crystal, symmetry, theory, remark, formation energy [eV per atom]
Nb6PbSi, Pm-3, GGA-PBEsol, -, -0.15
ordered Hf₀.₅Zr₀.₅N, No. 187, revPBE, doubtful: it includes the strain energy of another functional's geometry, -1.71